DFT results

r²SCAN run on Ti6Ni2N in C2/m, (100) surface, 5.0 Å film finished: E_vac − EF = 4.54 eV
GGA-PBEsol run on (1 0 0)-oriented Pt₇Mg₃ surface in C2/m, No. 12, film thickness 6.9 Å finished: E_vac − EF = 4.17 eV
HISS run on TaMn in Pm-3m, (110) surface, 10.7 Å film (remark: doubtful) finished: E_vac − EF = 4.90 eV
r²SCAN run on (0 1 0)-oriented Zn₆TiZr₅ surface in Cmmm, No. 65, film thickness 6.9 Å finished: E_vac − EF = 4.04 eV
GGA-PBEsol run on GaNi₂Zr, (110) thin film, about 8 Å thick, with aluminum in place of the outermost gallium finished: E_vac − EF = 3.93 eV
PBEsol+SOC run on (101̄0)-oriented AlCuCe surface in P6̄2m, No. 189, film thickness 5.9 Å finished: E_vac − EF = 2.74 eV
rVV10 run on (1 1 0)-oriented RhMg₂ surface in I4/mmm, No. 139, film thickness 8.9 Å finished: E_vac − EF = 4.18 eV
GGA-PBEsol run on (101̄1)-oriented Co₅Te₆ surface in R3̄, No. 148, film thickness 10.8 Å finished: E_vac − EF = 4.57 eV
r²SCAN run on (0 1 0)-oriented Ta₄CN surface in C2/m, No. 12, film thickness 6.2 Å finished: E_vac − EF = 3.64 eV
HISS run on (112̄0)-oriented GaCuZr surface in P6̄m2, No. 187, film thickness 10.4 Å finished: E_vac − EF = 4.31 eV
r²SCAN run on (101̄0)-oriented SnIrU surface in P6̄2m, No. 189, film thickness 12.6 Å finished: E_vac − EF = 3.33 eV
GGA-PBEsol run on MgIr2Sn2, (10-10) film, about 12 Å thick (on the ordered crystal's own axes), with Co for the outermost Ir finished: E_vac − EF = 4.44 eV
r²SCAN+SOC run on (1 1 0)-oriented Rh₅ScMg₄ surface in P4/mmm, No. 123, film thickness 8.8 Å finished: E_vac − EF = 4.21 eV
GGA-PBEsol run on (1 1 0)-oriented Cu₂NiMo surface in P4mm, No. 99, film thickness 3.7 Å finished: E_vac − EF = 4.66 eV
HSE06 run on (1 1 0)-oriented AlRh₂Ta surface in P4/mmm, No. 123, film thickness 8.1 Å finished: E_vac − EF = 4.61 eV
HSE06 run on (101̄0)-oriented Ga₂ZnY₃ surface in P3̄m1, No. 164, film thickness 12.9 Å finished: E_vac − EF = 3.31 eV
LDA run on (0 1 0)-oriented Mo₃NbTi₂ surface in Amm2, No. 38, film thickness 6.5 Å finished: E_vac − EF = 4.27 eV
MS-PBEl run on LaRhP in I41md, (110) surface, 4.3 Å film finished: E_vac − EF = 2.75 eV
r²SCAN run on (101̄0)-oriented Sn₃Pd₂RuMg₃ surface in P6̄2m, No. 189, film thickness 13.1 Å finished: E_vac − EF = 4.35 eV
r²SCAN run on (1 0 0)-oriented CuPdAsO surface in P4/nmm, No. 129, film thickness 5.8 Å finished: E_vac − EF = 5.09 eV
GGA-PBEsol run on (1 1 0)-oriented Pd₃RhSc₄ surface in P4/mmm, No. 123, film thickness 4.5 Å finished: E_vac − EF = 3.52 eV
GGA-PBEsol run on (101̄0)-oriented PdSc₆Si₂ surface in P6̄2m, No. 189, film thickness 18.9 Å finished: E_vac − EF = 2.98 eV
PBEsol+SOC run on (1 0 1)-oriented U₃Si surface in I4/mcm, No. 140, film thickness 7.3 Å finished: E_vac − EF = 3.52 eV
GGA-PBEsol run on (112̄0)-oriented Mo₂V₃ surface in R3̄m, No. 166, film thickness 8.5 Å finished: E_vac − EF = 4.71 eV
GGA-PBEsol run on (1 1 0)-oriented Pt₅Ru₃ surface in P4/mmm, No. 123, film thickness 5.8 Å finished: E_vac − EF = 5.38 eV
GGA-PBEsol run on (1 1 0)-oriented CoCrV₂ surface in P4/mmm, No. 123, film thickness 4.1 Å finished: E_vac − EF = 4.63 eV
r²SCAN run on (1 0 1)-oriented Al₂Cu₄Y surface in I4/mmm, No. 139, film thickness 4.0 Å finished: E_vac − EF = 4.67 eV
GGA-PBEsol run on (1 1 0)-oriented ZnCoMn₂ surface in F4̄3m, No. 216, film thickness 6.0 Å (remark: doubtful) finished: E_vac − EF = 4.81 eV
GGA-PBEsol run on ZrNbGa in I4/mmm, (100) surface, 3.8 Å film finished: E_vac − EF = 3.85 eV
GGA-PBEsol run on Si₂Se, 2D sheet finished: E_vac − EF = 4.69 eV
r²SCAN run on Pt₂CoO₆, (101̄0) thin film, slab thickness of about 13 Å, indexed in the ordered cell, O atoms nearest the surface replaced with S finished: E_vac − EF = 5.84 eV
GGA-PBEsol run on (112̄0)-oriented hexagonal perovskite CoRbCl₃ surface, film thickness 10.4 Å finished: E_vac − EF = 5.04 eV